Computed values

## the reaction Ti(CH3)Cl3* → Ti(CH2)Cl3* + H* on Al-terminated γ-TiAl(110)
optB88-vdW//rev-vdW-DF2 results
remark: the same calculation in rev-vdW-DF2 missed its lab check
activation barrier from the adsorbed reactant: 1.42 eV
energy of the transition state relative to the gas-phase reactant: -0.97 eV

## gas-phase reaction Ge(dmamp)2 + NH3 → Ge(NH2)(dmamp) + Hdmamp, dmamp: 1-dimethylamino-2-methyl-2-propoxo
transition-state theory on ωB97M(2)//PBE0-D3(BJ) results
remark: not checked against measurements; the barrier from the reactants' complex may be much higher
log10 of the rate per molecule in s⁻¹ under 100 Pa of the co-reactant (200 °C): -8.2
log10 of the rate per molecule in s⁻¹ under 100 Pa of the co-reactant (300 °C): -6.4
log10 of the rate per molecule in s⁻¹ under 100 Pa of the co-reactant (400 °C): -5.1

## the third transition state in the aqueous cleavage of the Si-O bond of Si(OSiH3)(OH)2-OSiH3 (a cluster model of SiO2) by HF2⁻ with NH4⁺, 3 further explicit waters, etchant at 1 mol/L, its parts already together, associative path; at this point: Si-O breaks
B3LYP-D4/C-PCM results
Si-O distance (bond to the leaving group): 2.255 Å
magnitude of the imaginary frequency: 127 cm-1

## gaseous BMe2(NHMe), name: dimethyl(methylamino)borane
ωB97X-D3(BJ) results
zero-point energy: 3.641 eV

## regular O atom near the interface of amorphous Al2O3 on β-Ga2O3(-201), 3.1 Å into the amorphous Al2O3 from interface 1, total charge +1, reaction: O-H → H on another O, sought towards the channel's middle
r²SCAN results
remark: one path at one site in one model; only H's modes are counted, with one too many at the saddle; not checked against measurements
zero-point correction to the forward barrier (with hydrogen): -0.094 eV
zero-point correction to the forward barrier (with deuterium): -0.066 eV
zero-point correction to the reverse barrier (with hydrogen): -0.087 eV
zero-point correction to the reverse barrier (with deuterium): -0.061 eV
zero-point correction to the reaction energy (with hydrogen): -0.007 eV
zero-point correction to the reaction energy (with deuterium): -0.005 eV

## a free-standing (011) film of 8 cation layers cut from polar orthorhombic (Pca21) Hf0.5Zr0.5O2, polar axis c, Hf and Zr in alternate planes, with 3 × (O replaced by NH) on each face per 37 Å² cell
r²SCAN+rVV10 results
remark: not checked against measurements; it may have no barrier to the lower form; only metastable
change from the bulk in the spacing between cation layers 7 and 8 (counted from the polarization's positive face): -11.2 %

## dissociation of MoSCl⁻ into MoS⁻ and Cl in the gas phase
ωB97M-V//ωB97X-D3(BJ) results
remark: not checked against measurements
dissociation energy at 0 K: 4.94 eV

## the gas-phase dissociation CFCl3 → CCl3 + F
PBE0-D3(BJ)//ωB97X-D3(BJ) results
remark: not checked against measurements
bond dissociation energy at 0 K: 4.32 eV

## gaseous SiH3(CF3), name: (trifluoromethyl)silane
ωB97M-V without VV10//ωB97X-D3(BJ) results
remark: not checked against measurements
mean static electronic polarizability: 6.56 Å³

## TiCpCl3 adsorbed on Si-terminated TiSi(210) (axes b < c < a)
rev-vdW-DF2 results
remark: this method missed its lab check on binding energies
harmonic free energy of adsorption at 10 Pa (200 °C): -0.64 eV
harmonic free energy of adsorption at 10 Pa (300 °C): -0.36 eV
harmonic free energy of adsorption at 10 Pa (400 °C): -0.07 eV

## InGaZnO4 (P2/m), vacancy of Ga next to interstitial H, Ga and Zn ordered in rows, charge -1, spin 1/2, about C1 symmetry, nucleus: O with 2 Ga at 1.89 to 2.18 Å and 2 Zn at 1.98 to 1.99 Å, 2.55 Å from the atom with the most spin
PBEsol on HSE06 geometries results
remark: this charge is never the stable one; the sign means little, as η is near 1
quadrupole coupling eQVzz/h of ¹⁷O: 3.00 MHz

## rutile SnO2, oxygen–tin divacancy (Va_O–Va_Sn), ground-state configuration in each charge state
HSE results
remark: the supercell may bias an open shell's anisotropy; not checked against measurements
lowest principal value of the elastic dipole (positive if it expands the crystal) (charge -1, Fermi level at the valence band top): 0.3 eV
middle principal value of the elastic dipole (positive if it expands the crystal) (charge -1, Fermi level at the valence band top): 2.8 eV
highest principal value of the elastic dipole (positive if it expands the crystal) (charge -1, Fermi level at the valence band top): 19.4 eV

## β-Si3N4(0001) with 6.0 OH and 6.0 NH per nm², surface N atom (bonded to 2 H and 2 Si; donating 2 H bonds to O; 1.3 Å below the adsorbate-free surface's top heavy atom) beside intact adsorbed HfCl4, coverage 0.67 per nm²
r²SCAN on r²SCAN+rVV10 geometries results
remark: the surface is metastable, as it has a lower form; a bond of the surface opens
Bader charge of N (ground state): -1.79 e
Bader charge of N (with the core hole, counting its charge): -1.53 e

## a-SiO2 with a surface OH coverage of 4.1 per nm², H2 adsorbed on a full inhibitor layer of methanesulfonic acid (bound by MeSO3H + OH* → CH3SO3* + H2O; 3.4 per nm²), 1.45 nm² of surface per supercell
rev-vdW-DF2//r²SCAN+rVV10 results
remark: r2SCAN+rVV10 missed its lab check on layers' densities and losses; one patch of a glass that a learned potential made; the slab has a lower form
molecular adsorption energy (negative if bound): -0.11 eV

## clean (0001) face of Al2O3 in the alpha phase, surface Al atom (bonded to 3 O, and to C of the adsorbate; 0.4 Å above the adsorbate-free surface's top heavy atom) beside intact adsorbed GaEt3, areal coverage of 0.73 per square nanometer
r²SCAN on r²SCAN+rVV10 geometries results
remark: at best metastable, as a reacted form is lower
Bader charge of Al (ground state): 2.45 e
Bader charge of Al (with the core hole, counting its charge): 2.84 e

## gallium-doped wurtzite Al0.67Sc0.33N (8.33% of cation sites), (0001) film, -3% biaxial strain, Al28Sc16Ga4N48 SQS cell, homogeneous polarization switching via the h-BN-like structure
GGA-PBEsol results
remark: not checked against measurements
switching barrier: 435.2 meV per formula unit
energy of the reversed state relative to the start, with the dopants left in place: 1.2 meV per formula unit